With vdW-DF-cx, we obtain for Si4GeC3 (P-43m, no. 215) (remark: doubtful) a density of states within about 0.4 eV of the Fermi level of 0.112 states/eV per atom.

Calculations on vanadium on the Ta site in TaNbWP3 (P3m1, no. 156) (1/4 substitution) with r2SCAN yield a density of states within about 0.4 eV of the Fermi level of 0.346 states/eV per atom.

With PBEsol, we obtain for Ti3AlO6 (R3) a density of states within about 0.4 eV of the Fermi level of 0.565 states/eV per atom.

Calculations on neutral antisite Ni on the S sublattice (next to 3 Ni) in PtNiS2 (R3m, no. 160) (28-atom simulation cell) with LDA yield a density of states within about 0.4 eV of the Fermi level of 0.608 states/eV per atom.

With r2SCAN, we obtain for a neutral Ti interstitial in WTiC2 (P-6m2) (32-atom cell) a density of states within about 0.4 eV of the Fermi level of 0.351 states/eV per atom.

Calculations on Pb on the Zr site (site 2 of 3) in HfZr5N6 (P-1, no. 2) (1/10 substitution) with PBE yield a density of states within about 0.4 eV of the Fermi level of 0.302 states/eV per atom.

With optB88-vdW, we obtain for neutral antisite W on the Nb sublattice in NbWS4 (P-6m2, no. 187) (24-atom simulation cell) a density of states within about 0.4 eV of the Fermi level of 0.288 states/eV per atom.

With r2SCAN, we obtain for NiRuSi4 (P4/mmm, no. 123) a density of states within about 0.4 eV of the Fermi level of 0.304 states/eV per atom.

With r2SCAN, we obtain for Ta on the vanadium site (6-fold site) in V3B2 (P4/mbm, no. 127) (1/18 substitution) a density of states within about 0.4 eV of the Fermi level of 0.368 states/eV per atom.

With r2SCAN, we obtain for In2AuSb3 (Cm, no. 8) a density of states within about 0.4 eV of the Fermi level of 0.453 states/eV per atom.

Calculations on a neutral O interstitial in TiVO4 (Pc) (36-atom cell) with LDA yield a density of states within about 0.4 eV of the Fermi level of 0.364 states/eV per atom, a spin polarisation near the Fermi level of 76.17 %, a net spin moment of the cell of 5.997 μB and a largest spin moment on one atom of 0.994 μB.

Calculations on Pt on the Ru site (site 3 of 5) in ReRu (P3m1, no. 156) (20% Pt doping) with PBE yield a density of states within about 0.4 eV of the Fermi level of 0.832 states/eV per atom.